crystal	symmetry	method	average ε∞	mean long-wavelength refractive index	linear birefringence (e-ray index minus o-ray index)
tetragonal LiO4Cl	P42/nmc	PBEsol	2.111	1.453	0.049